Calculated properties

Calculations on a complex of H in an interstitial position and H in an interstitial position in monoclinic ZrO2 in P21/c (charge +1, spin 1/2, about C1 symmetry, nucleus: Zr with 7 O at 2.05 to 2.29 Å, 3.32 Å from the atom with the most spin) with DD-PBE0 on HSE06 geometries (remark: not checked against measurements; this charge is never the stable one) yield a ⁹¹Zr nuclear quadrupole coupling constant (NQCC) of -21.7 MHz.
Calculations on an oxygen divacancy in ordered Hf0.5Zr0.5O2 in Pc (polar orthorhombic phase, Hf and Zr in alternate (001) planes, charge -1, spin 1/2, on the O site with 2 Hf and 2 Zr at a mean 2.19 Å and the O site with 2 Hf and 2 Zr at a mean 2.19 Å, about C1 symmetry, nucleus: Zr with 6 O at 2.07 to 2.24 Å, 3.4 Å from the atom with the most spin) with DD-PBE0 on HSE06 geometries (remark: not checked against measurements; this charge is never the stable one) yield a ⁹¹Zr nuclear quadrupole coupling constant (NQCC) of -34.9 MHz.